Computed values

According to r²SCAN+rVV10//rev-vdW-DF2, the elementary step RhCl(PF3)2* + Al* → Rh(PF3)2* + AlCl* on Rh(111) (remark: the same calculation in rev-vdW-DF2 missed its lab check; the slab's lower magnetic state isn't used) has an E_act vs. separately adsorbed reactants of 0.27 eV.
At the r²SCAN+rVV10//rev-vdW-DF2 level, the reaction CHCHCHCCCHO* + O* → CHCHCHCCCO* + OH* on Ru(10-11) (remark: the same calculation in rev-vdW-DF2 missed its lab check) shows an E_act vs. separately adsorbed reactants of 1.96 eV.
At the rev-vdW-DF2 level, the reaction Mo((CH3)3CN)2(N(CH3)2)2* + O* → Mo(CH3C(CH2)(CH3)N)((CH3)3CN)(N(CH3)2)2* + OH* on Mo(110) precovered with 9.1 O per nm² (1.75 nm² cell) (remark: this method missed its lab check on clean surfaces' barriers; the layer rearranges into a higher form than its reference, and a lower one may exist) shows an E_act vs. separately adsorbed reactants of 1.74 eV.
At the RPBE//rev-vdW-DF2 level, the reaction Zr(N(CH3)2)4* + H* → Zr(N(CH3)2)3* + HN(CH3)2* on Si-terminated ZrSi2(021) (axes c < a < b) (remark: the saddle is only one stage's, and another may be higher; a much lower path may exist; DFT didn't follow the whole path) shows an E_act vs. separately adsorbed reactants of 1.03 eV.
According to rev-vdW-DF2, the reaction acac* + O* → CH3C(O)CC(CH3)O* + OH* on Ir(111) (acac: acetylacetonate) (remark: this method missed its lab check) has an E_act vs. separately adsorbed reactants of 0.83 eV.